DFT (PBE) predicts that Ru₂CaBaO₆ [I4̄2m] (on the lattice of SrCaRu2O6) has a N(E) within ~0.2 eV of EF of 0.447 states/eV per atom, a spin polarization near the Fermi level of -36.37 % and a largest on-site spin moment of 1.276 Bohr magnetons.
optB88-vdW predicts that ZrTiN2 [R-3m] (on the lattice of ZrMoN2) has a N(E) within ~0.2 eV of EF of 0.425 states/eV per atom and an average Fermi velocity of 6.155 10⁵ m/s.